{"compound": "Mg_Al at the Σ5 (310)[001] STGB of CsCl-type RhAl", "system": "solute concentration at the boundary of 1 atom/0.84 nm²", "method": "RPBE", "remark": "not checked against measurements", "solute segregation energy to the energetically preferred site from a substitutional site in bulk RhAl (negative if bound) [eV]": -0.10}